Computed values

crystal, case, theory, remark, "vacancy binding energy, E_b, with a neighbouring Ti vacancy (positive if attractive) [eV]", hopping barrier to a neighbouring vacant Ti site [eV]
Mg on Ti's site in amorphous Ru50Ti50, mean over sites, RPBE on r2SCAN geometries, not checked against measurements; a learned potential made the glass; only 1 site gave a value; sites were chosen for an easy hop of the host's atom, -0.01, 0.31